DFT (r2SCAN) predicts that GeTe [Pnma, orthorhombic] has a smallest direct gap of the r2SCAN band structure underlying the model of 0.65 eV.